Computed values

Task: estimate the LAK on r²SCAN geometries result for an O atom (bonded to 4 In; 3.63 Å from the defect) at an O vacancy holding two H (charge +2; as one H on metal and a hydroxyl; the missing O was bonded to 4 In; nearest metals In at 1.9 Å, In at 2.4 Å, In at 2.5 Å, In at 2.9 Å and Zn at 3.5 Å) in indium zinc oxide (amorphous, 2 In per 1 Zn) (remark: such values missed their lab check; a learned potential made the glass).
Answer: ¹⁷O C_Q -2.16 MHz

Q: What does r2SCAN meta-GGA give for solute Be atoms in TiB2 in No. 191 (rich limits set by the pure elements or spontaneous vacancies, ignoring other compounds) (remark: not checked against measurements; may not be converged with the cell's size; this route is in doubt)?
A: The Ti-rich equilibrium activation enthalpy of interstitial diffusion, with its most stable site as the zero of energy is 7.09 eV and the B-rich equilibrium activation enthalpy of interstitial diffusion, with its most stable site as the zero of energy is 5.68 eV.

Task: estimate the r2SCAN meta-GGA result for an Ar interstitial in Al7BN8 in No. 8 (an ordered alloy) (remark: the guest may have taken a host atom's site).
Answer: shortest Ar–Al bond length, q = +3 2.37 Å and shortest Ar–Al bond length, q = +2 2.42 Å

Task: estimate the RPBE//r²SCAN+rVV10 result for the reaction SiH2* → SiH* + H* (further dissociation; following SiH4 → SiH3* + H* and then SiH3* → SiH2* + H*; the grafted Si is bonded to four W of the surface) on adsorbate-free W(110) (1.13 nm² cell) (remark: not checked against measurements).
Answer: reaction energy -0.36 eV

Q: What does r²SCAN+rVV10 give for CoCp2 adsorbed on fluorinated rutile SnO2(110), with 4.7 terminal F and 4.7 bridging F per nm² (coverage 0.78 per nm², intact) (remark: a self-trapped state could be lower; the gap nearly closes, so it's sensitive to the cell and method)?
A: The nearest nonbonded approach of adsorbate H to surface Sn is 3.30 Å, the largest Co-C bond length change upon adsorption is -0.102 Å and the largest change in C-C bond length on adsorption is 0.019 Å.

Task: estimate the r²SCAN+rVV10 result for a freestanding ZrO2 membrane with (101) faces and 6 cation layers, derived from the tetragonal P42/nmc polymorph (indexed on a 3.6 × 3.6 × 5.2 Å cell, 1×2 cell, bare, doped with 2 Al for Zr and 1 O vacancy per 91 Å² cell, dopants in the outermost cation layer) (remark: not checked against measurements).
Answer: layer-resolved mean bond-vector change on doping, cation layer 1 from the dopant side 0.51 Å, layer-resolved mean bond-vector change on doping, cation layer 2 from the dopant side 0.17 Å, layer-resolved mean bond-vector change on doping, cation layer 3 from the dopant side 0.06 Å, layer-resolved mean bond-vector change on doping, cation layer 4 from the dopant side 0.02 Å, layer-resolved mean bond-vector change on doping, cation layer 5 from the dopant side 0.01 Å and layer-resolved mean bond-vector change on doping, cation layer 6 from the dopant side 0.01 Å

Task: estimate the ωB97M-V//r²SCAN+rVV10 result for the ligand transfer F* + TiCl4 → Cl* + TiFCl3, which hands Cl to a top Ga atom (originally bonded to 5 F) on GaF3(01-12) at its fivefold site (2.01 nm² cell) (remark: not checked against measurements; the ligand ends on another atom).
Answer: ΔE_rxn from the most strongly bound state found to the separated products 1.61 eV

Task: estimate the r2SCAN meta-GGA result for the molecular O2 interstitial defect in amorphous InZnO (In/Zn = 1/5) (at a site beside a void where it rests at charge 0 as a triplet O2 molecule, with O bonded to Zn at 2.33 Å, Zn at 2.38 Å, Zn at 2.41 Å, and O bonded to Zn at 2.23 Å, Zn at 2.45 Å, Fermi level at the conduction band minimum, against O2 gas) (remark: a learned potential made the glass; not checked against measurements, and a related check on crystals missed; without dispersion; one site in one model; in a larger cell the conduction band may take its electrons).
Answer: charged-state formation energy (q = -2) 0.96 eV

Task: estimate the HSE06 hybrid DFT result for Zn substituting for Hf near the a-HfO2/a-In3GaZn2O8 interface (5.4 Å into the amorphous HfO2 from interface 1, at a site bonded to 6 O) (remark: one site in one model; a metastable level; this method missed its lab check).
Answer: Fermi level above the amorphous In3GaZn2O8 VBM at which charge states -1 and -2 have equal formation energy 0.85 eV, depth of the (-1/-2) defect level below the conduction band edge of amorphous In3GaZn2O8 1.42 eV, Fermi level above the amorphous HfO2 VBM at which charge states -1 and -2 have equal formation energy 1.31 eV and depth of the (-1/-2) defect level below the conduction band edge of amorphous HfO2 4.24 eV

Q: What does B2GP-PLYP-D3(BJ)//ωB97X-D3(BJ) give for the gas-phase ion-pair formation e⁻ + SiEt(NMe2) → SiEt⁻ + NMe2⁺ (rearranged) + e⁻ (remark: not checked against measurements)?
A: The thermochemical threshold at 0 K is 8.91 eV.

Task: estimate the G0W0@ωB97X-D3(BJ)//ωB97X-D3(BJ) result for gaseous MoOCl(OH) (name: chloro(hydroxo)oxomolybdenum) (remark: not checked against measurements).
Answer: BE of occupied level 13 (levels counted from the highest, degeneracies grouped) 14.5 eV, BE of occupied level 14 (levels counted from the highest, degeneracies grouped) 17.9 eV, BE of occupied level 15 (levels counted from the highest, degeneracies grouped) 24.3 eV, BE of occupied level 16 (levels counted from the highest, degeneracies grouped) 28.5 eV and BE of occupied level 17 (levels counted from the highest, degeneracies grouped) 31.1 eV

Q: What does rev-vdW-DF2 give for Rh in place of one Si atom 3.5 Å below the Ni-terminated δ-Ni2Si(100) surface (axes b < a < c)?
A: The height of the rhodium atom over the uppermost atoms of the pristine surface is -3.78 Å, the distance of Rh from the ideal lattice position is 0.26 Å, the r(Rh–nearest Ni) is 2.41 Å, the r(Rh–nearest Si) is 2.62 Å, the Bader effective charge of Rh is -0.33 e and the largest host-lattice atomic displacement u_max is 0.29 Å.

Q: What does r²SCAN+rVV10 with HSE06 band edges give for a substitutional Fe impurity at the Mo site in 2H-MoTe2 (in the growth that favours it most, with chemical potentials relative to the elements of -0.1 eV for Fe and -0.72 eV for Mo) (remark: not checked against measurements)?
A: The formation energy at the VBM for charge state +1 is 0.91 eV, the formation energy at the VBM for charge state 0 is 1.31 eV, the formation energy at the VBM for charge state -1 is 2.07 eV, the formation energy at the VBM for charge state -2 is 3.32 eV and the midgap formation energy is 1.31 eV.

Q: What does r2SCAN meta-GGA give for a substitutional Ag impurity at the Zn site paired with a substitutional N impurity at the O site in wurtzite ZnO (in its lowest form at each charge) (remark: not checked against measurements)?
A: The lowest eigenvalue of the elastic dipole tensor in charge state 0 (positive for lattice expansion) is 5.1 eV, the P2 (q = 0), elastic dipole tensor eigenvalue with P1 ≤ P2 ≤ P3 (positive for expansion) is 5.6 eV and the largest eigenvalue of the defect force-dipole tensor at charge 0 (positive when the defect expands the lattice) is 8.0 eV.

Task: estimate the DD-PBE0 on HSE06 geometries result for a substitutional Pd impurity at the Ga site in wurtzite GaN in No. 186 (charge -1, spin 1, about Cs symmetry).
Answer: sum of Ga atomic spin populations 0.06 electrons, sum of N atomic spin populations 0.78 electrons and sum of Pd atomic spin populations 1.17 electrons

Task: estimate the HSE06 ΔSCF on r²SCAN+rVV10 geometries result for an I atom (bonded to Hf) of intact adsorbed HfI4 on bare Ge(100) in the p(2×2) buckled-dimer reconstruction (coverage 0.78 per nm²) (remark: its lab check passed, but had no case like this; less sure, as electrons probably drifted into a level that the hole pulls down; a charge-transfer final state, so the main line may lie higher).
Answer: I 3d5/2 core-level binding energy (CLBE, from the surface's pre-adsorption vacuum level, aligned to one measured peak) 624.55 eV

Q: What does r2SCAN meta-GGA give for an In atom (bonded to 5 O; 3.52 Å from the defect) at an O vacancy with one H 4.4 Å away (charge -1; as H on metal; the missing O was bonded to 3 In; the metals nearest to the vacant site are In at 1.5 Å, In at 2.2 Å, Ga at 2.5 Å, In at 2.7 Å and In at 3.5 Å) in amorphous indium gallium zinc oxide with an atomic ratio of In:Ga:Zn = 3:1:2 (remark: not checked against measurements; a learned potential made the glass; it may ionize in a larger cell; metals trap two of the electrons, and in HSE06 such forms are almost never as stable as charge +1; includes a lasting rearrangement of the glass; without the cell's charged background, about 0.2 eV higher per unit of positive charge; with the core hole its sign may differ)?
A: The In 1s XPS binding energy shift (initial-state approximation) referenced to the mean of all In sites in the defect-free film is -0.06 eV and the initial-state chemical shift of the In 1s XPS binding energy from the same atom's defect-free value is -0.09 eV.

Q: What does LDA on r²SCAN+rVV10 geometries give for an orthorhombic (Pca2_1) Hf0.5Zr0.5O2(001) ferroelectric capacitor with Ta(110) electrodes at zero bias (8 cation planes thick, ordered alloy, bcc Ta strained to fit the film, abrupt single-domain model, polarization counted from cubic fluorite) (remark: the same calculation in r2SCAN+rVV10 missed its lab check; includes any change in the interface's bonding)?
A: The switching-induced shift of the electron injection barrier (P away from minus toward the electrode) is -0.54 eV.

Q: What does r²SCAN molecular dynamics give for a recoiling N atom in Si3N4 (β-Si3N4 structure, on a threefold axis, bonded to 3 Si, 182-atom cell at 0 K, kicked along [-0.96 1 -0.04 0.97], 15° from pointing at a bonded neighbour, on a line that passes 0.5 Å from the Si atom 1.7 Å ahead)?
A: The maximum kinetic energy of any atom other than the PKA at a recoil energy of 35.7 eV is 18.0 eV, the maximum kinetic energy of any atom other than the PKA at a recoil energy of 39.1 eV is 19.9 eV and the maximum kinetic energy of any atom other than the PKA at a recoil energy of 42.8 eV is 21.7 eV.

Task: estimate the r2SCAN meta-GGA result for 4H-SiC:Zn (P63mc, [Zn] = 1.3×10²¹ cm⁻³, 2.78% of Si sites) (periodic array of neutral dopants, site beside 4 C (hexagonal), at the undoped r2SCAN lattice, site symmetry 3m) (remark: not checked against measurements; another form is close in energy, and other methods may prefer it).
Answer: average distance from Zn to its nearest neighbors 2.038 Å, smallest interatomic separation between Zn and its nearest neighbors (NN) 2.037 Å, max. Zn NN distance 2.038 Å, distance of Zn from the ideal lattice position 0.00 Å, net magnetic moment per dopant 1.93 μB and average first-nearest-neighbor (1NN) distance at the host site prior to substitution 1.888 Å

Task: estimate the RPBE on r²SCAN geometries result for solute Ir atoms in ZrSi2 in No. 63 (rich limits set by the pure elements or spontaneous vacancies, ignoring other compounds) (remark: the same calculation in r2SCAN missed its lab check).
Answer: activation energy for Si-vacancy-mediated diffusion at equilibrium under Zr-rich conditions, referenced to the most stable site 1.64 eV and Q (V_Si mechanism, equilibrium, Si-rich, from the most stable site) 3.22 eV

Task: estimate the harmonic transition-state theory on optB88-vdW//rev-vdW-DF2 result for bromine transfer to the surface (TiBr4* → TiBr3* + Br*) on Si-terminated C54-TiSi2(111) with an initial H adatom density of 17.6 nm⁻² (1.36 nm² cell) (remark: the same calculation in rev-vdW-DF2 missed its lab check on clean surfaces' barriers; the layer has a lower arrangement that the search missed; the surface itself rearranges; the search may have missed a lower arrangement of the layer; may include a further rebuilding of the surface; may be too fast, as any rise to the separated fragments isn't counted).
Answer: base-10 logarithm of the reaction probability per incident gas molecule at 300 °C, if not blocked by the layer -6.6

Task: estimate the HSE06 (partly with r²SCAN force constants) + T-matrix and Boltzmann transport result for a substitutional Br impurity at the O site in ZnInGaO4 in No. 160 (ordered model, (1 Ga + 3 Zn)-coordinated O site, charge +1, no free-carrier scattering, 1e20 defects/cm³, averaged over directions) (remark: the same calculation in r2SCAN missed its lab check on dopants that give free carriers; the defect's scattering is probably a little low; the real, disordered material conducts heat much less well).
Answer: κL at 200 K 29.8 W/m-K, κL at 400 K 13.8 W/m-K and κL at 600 K 9.16 W/m-K

Task: estimate the r²SCAN-D4/SMD//B3LYP-D4 result for the aqueous cleavage of the Ge-Ge bond of GeH(GeH3)2-GeH3 (a cluster model of germanium) by water (helped by H3PO4) (3 further explicit waters, etchant at 1 mol/L, direct path with no adduct) (remark: this method missed its lab check; rough, as its top isn't a saddle; ωB97M-V's barriers for Ge and SiGe are far above those from measured etch rates).
Answer: Gibbs energy of activation at 25 °C taken as the largest increase from the reactants or any preceding minimum 186.1 kJ/mol and common logarithm of the transition-state theory (TST) rate per bond per second in 1 molar etchant at 25 °C -19.8

Q: What does r²SCAN+rVV10 give for the reaction O-H* + In(acac)3 → O-In(acac)2* + Hacac (first ligand exchange) on β-Ga2O3(010), hydroxylated, terminal OH 5.8 nm⁻², bridging OH 5.8 nm⁻² (1.37 nm² cell) (remark: a bond of the adsorbed molecule has already changed)?
A: The ΔZPE_ads before reaction is 0.02 eV.

Task: estimate the RPBE//r²SCAN+rVV10 result for the ligand transfer F* + BCl3 → Cl* + BFCl2, which hands Cl to a top Hf atom (originally bonded to 6 F; already with 2 Cl in place of as many F) on (100) surface of HfF4 (1.52 nm² cell) (remark: not checked against measurements; other bonds change too).
Answer: ΔE_rxn (separated reactants → separated products) 0.72 eV, energy of the adsorbed product state with respect to the separated reactants 0.97 eV and desorption energy (E_des) of the gas-phase product -0.25 eV

Task: estimate the LAK on r²SCAN geometries result for an O atom (bonded to 3 In and 1 Zn at 2.00 to 2.28 Å) in amorphous indium gallium zinc oxide with an atomic ratio of In:Ga:Zn = 10:1:1 (defect-free, quenched sample 7) (remark: such values missed their lab check; a learned potential made the glass).
Answer: ¹⁷O C_Q 2.32 MHz

Q: What does PBEsol on rescaled r²SCAN geometries give for one Cl atom captured by the Ti monovacancy in Ti2AlN in No. 194 (Cl next to 3 Ti, one Al atom moved from its own site to a site of Ti) (remark: not checked against measurements)?
A: The binding energy Eb between the vacancy and the Cl interstitial (zero-point vibrations omitted, positive if binding is favourable) is 2.84 eV and the Eb(Cl–vacancy) for interstitial Cl (positive = bound, incl. r²SCAN ZPE) is 2.85 eV.

Q: What does r²SCAN molecular dynamics give for the recoil ejection of HCl from the surface of rearranged form of bare monoclinic HfO2(001), then modified (added HCl: 8.5 per nm²) (kick along the outward normal to the group HCl as a whole, which has no covalent bonds to the surface and whose Cl is outermost, 1.06 nm² cell at 0 K, one trajectory after a recoil of 0.1816 eV)?
A: The magnetic moment summed over the atomic spheres of the HCl at 52.3 fs is 0.00 μB and the magnetic moment summed over the atomic spheres of the HCl at 110.8 fs is 0.00 μB.

Task: estimate the PBEsol ΔSCF on r²SCAN+rVV10 geometries result for a surface Cu atom (bonded to O, and to C of the adsorbate; 0.5 Å below the adsorbate-free surface's top heavy atom) beside intact adsorbed Mo(CO)6 on bare (111) face of Cu2O (coverage 0.81 per nm²) (remark: its lab check passed, but had no case like this; another termination may be more stable; the surface is metastable, as it has a lower form; partly dissociated, with a bond stretched by over 18%; includes a rearrangement of the slab; its calibration, in a metal, may not carry over; a bond of the surface opens; less sure, as electrons probably drifted into a level that the hole pulls down; less sure for a transition metal in a compound).
Answer: Cu 2p3/2 core-level binding energy (CLBE, from the surface's pre-adsorption vacuum level, aligned to one measured peak) 938.28 eV

Task: estimate the rev-vdW-DF2 result for CH3OH* → CH3O* + H* on Mo(110) precovered with 1.7 C6H6/nm² (1.75 nm² cell) (remark: this method missed its lab check on clean surfaces' barriers).
Answer: activation energy (Ea) relative to the adsorbed reactant state 0.29 eV and transition-state energy relative to the separately adsorbed products 1.84 eV

Task: estimate the harmonic transition-state theory on rev-vdW-DF2 result for the reaction Zn(C2H5)(acac)* → Zn(C2H5)* + acac* on Pt(111) (acac: acetylacetonate) (remark: this method missed its lab check on barriers; a bond is so stretched that an adsorbate may be little more than its pieces; a pose with a barely broken bond is lower).
Answer: base-10 logarithm of the forward reaction rate constant in s⁻¹ at 200 °C 7.7, base-10 logarithm of the forward reaction rate constant in s⁻¹ at 300 °C 9.0 and base-10 logarithm of the forward reaction rate constant in s⁻¹ at 400 °C 9.8